{"formula": "PbSnO2", "sg": "P4mm", "case": "sheet, 3 layers", "xc": "rev-vdW-DF2", "average nearest-neighbor distance [Å]": 2.278, "thickness between the outermost atoms [Å]": 12.54, "average interlayer distance d [Å]": 5.078}
{"formula": "Pt3NiS4", "sg": "Pmmm", "case": "(110) surface, 12.0 Å film", "xc": "DFT-PBE", "average nearest-neighbor distance [Å]": 2.247, "z_max − z_min of the slab's atomic positions [Å]": 10.46, "minimum atomic pair distance r_min [Å]": 2.107}
{"formula": "(11-20) rhombohedral Ga2Al3AsSb4 surface", "sg": "R3m", "case": "8.6 Å film", "xc": "DFT-PBEsol", "average nearest-neighbor distance [Å]": 2.589, "z_max − z_min of the slab's atomic positions [Å]": 7.240, "minimum atomic pair distance r_min [Å]": 2.430}
{"formula": "(101) tetragonal nickel(II) oxide surface", "sg": "P4_2/mmc", "case": "7.3 Å film", "xc": "DFT-PBEsol", "average nearest-neighbor distance [Å]": 1.821, "z_max − z_min of the slab's atomic positions [Å]": 5.973, "minimum atomic pair distance r_min [Å]": 1.768}
{"formula": "(110) tetragonal Ta3Mo3N4 surface", "sg": "P4mm", "case": "8.5 Å film", "xc": "DFT-PBEsol", "average nearest-neighbor distance [Å]": 2.081, "z_max − z_min of the slab's atomic positions [Å]": 6.777, "minimum atomic pair distance r_min [Å]": 2.006}
{"formula": "(100) monoclinic InGaO3 surface", "case": "19.1 Å film", "xc": "DFT-PBEsol", "average nearest-neighbor distance [Å]": 1.905, "z_max − z_min of the slab's atomic positions [Å]": 16.99, "minimum atomic pair distance r_min [Å]": 1.822}
{"formula": "lautite (CuAsS)", "case": "(001) surface, 8.0 Å film", "xc": "DFT-PBEsol", "average nearest-neighbor distance [Å]": 2.198, "z_max − z_min of the slab's atomic positions [Å]": 6.929, "minimum atomic pair distance r_min [Å]": 2.115}
{"formula": "(110) orthorhombic AuIn4 surface", "sg": "Ccce", "case": "5.6 Å film", "xc": "DFT-PBEsol", "average nearest-neighbor distance [Å]": 2.781, "z_max − z_min of the slab's atomic positions [Å]": 3.345, "minimum atomic pair distance r_min [Å]": 2.728}
{"formula": "(10-10) hexagonal Na2Pt surface", "sg": "P6_3/mmc", "case": "8.5 Å film", "xc": "DFT-PBEsol", "average nearest-neighbor distance [Å]": 2.755, "z_max − z_min of the slab's atomic positions [Å]": 9.704, "minimum atomic pair distance r_min [Å]": 2.691}
{"formula": "(11-20) hexagonal RhCo surface", "sg": "P-6m2", "case": "7.8 Å film", "xc": "DFT-PBEsol", "average nearest-neighbor distance [Å]": 2.451, "z_max − z_min of the slab's atomic positions [Å]": 6.534, "minimum atomic pair distance r_min [Å]": 2.382}
{"formula": "galena (PbS)", "sg": "Fm-3m", "case": "(001) surface, 15.1 Å film", "xc": "DFT-PBE", "average nearest-neighbor distance [Å]": 2.860, "z_max − z_min of the slab's atomic positions [Å]": 11.81, "minimum atomic pair distance r_min [Å]": 2.815}
{"formula": "(110) orthorhombic MnFeNi2 surface", "sg": "Pmmm", "case": "8.3 Å film", "xc": "DFT-PBE", "average nearest-neighbor distance [Å]": 2.422, "z_max − z_min of the slab's atomic positions [Å]": 6.649, "minimum atomic pair distance r_min [Å]": 2.390}
{"formula": "lead", "case": "(0001) slab, about 12 Å thick, with In for the outermost Pb", "xc": "DFT-PBE", "average nearest-neighbor distance [Å]": 3.510, "thickness between the outermost atoms [Å]": 8.618, "separation between a replacement atom and the closest atom in the rest of the thin film [Å]": 3.510}
{"formula": "(100) θ-Al2Cu surface", "sg": "I4/mcm", "case": "8.9 Å film", "xc": "DFT (LDA)", "average nearest-neighbor distance [Å]": 2.439, "z_max − z_min of the slab's atomic positions [Å]": 7.351, "minimum atomic pair distance r_min [Å]": 2.373}
{"formula": "(0001) hexagonal Au2InGa2 surface", "sg": "P6_3/mmc", "case": "6.4 Å film", "xc": "DFT-r2SCAN", "average nearest-neighbor distance [Å]": 2.606, "z_max − z_min of the slab's atomic positions [Å]": 4.319, "minimum atomic pair distance r_min [Å]": 2.541}
{"formula": "CoSbS", "sg": "P213", "case": "(001) surface, 11.5 Å film", "xc": "DFT-PBEsol", "average nearest-neighbor distance [Å]": 2.284, "z_max − z_min of the slab's atomic positions [Å]": 10.14, "minimum atomic pair distance r_min [Å]": 2.142}
{"formula": "(11-20) trigonal Li2AlGa2As surface", "sg": "P3m1", "case": "8.5 Å film", "xc": "DFT-PBEsol", "average nearest-neighbor distance [Å]": 2.622, "z_max − z_min of the slab's atomic positions [Å]": 7.132, "minimum atomic pair distance r_min [Å]": 2.541}
{"formula": "(110) monoclinic OsCoSb4 surface", "sg": "P2/m", "case": "11.3 Å film", "xc": "DFT (LDA)", "average nearest-neighbor distance [Å]": 2.482, "z_max − z_min of the slab's atomic positions [Å]": 9.442, "minimum atomic pair distance r_min [Å]": 2.426}
{"formula": "monoclinic ordered Ge0.5Si0.5P", "sg": "Cm", "case": "two-dimensional (2D) nanosheet, 3 layers", "xc": "PBE+D3(BJ)", "average nearest-neighbor distance [Å]": 2.307, "thickness between the outermost atoms [Å]": 16.72, "average interlayer distance d [Å]": 5.968}
{"formula": "MoPt2-type VPt2", "sg": "Immm", "case": "(010) surface, 9.4 Å film", "xc": "DFT-PBEsol", "average nearest-neighbor distance [Å]": 2.623, "z_max − z_min of the slab's atomic positions [Å]": 7.560, "minimum atomic pair distance r_min [Å]": 2.576}
{"formula": "monoclinic Bi2Sb4Se2Te7", "sg": "Cm", "case": "two-dimensional (2D) nanosheet, 2 layers", "xc": "PBE+D3(BJ)", "average nearest-neighbor distance [Å]": 2.978, "thickness between the outermost atoms [Å]": 17.43, "average interlayer distance d [Å]": 9.977}
{"formula": "rhombohedral ordered InTe0.5Se0.5", "sg": "R3m", "case": "two-dimensional (2D) nanosheet, 3 layers", "xc": "PBE+D3(BJ)", "average nearest-neighbor distance [Å]": 2.755, "thickness between the outermost atoms [Å]": 22.42, "average interlayer distance d [Å]": 8.472}
{"formula": "(100) tetragonal CoZrP2 surface", "sg": "P4/nmm", "case": "3.6 Å film", "xc": "DFT-PBE", "average nearest-neighbor distance [Å]": 2.292, "z_max − z_min of the slab's atomic positions [Å]": 2.635, "minimum atomic pair distance r_min [Å]": 2.119}
{"formula": "(11-20) rhombohedral aluminum carbide surface", "sg": "R-3m", "case": "5.0 Å film", "xc": "DFT-PBE", "average nearest-neighbor distance [Å]": 1.959, "z_max − z_min of the slab's atomic positions [Å]": 3.539, "minimum atomic pair distance r_min [Å]": 1.931}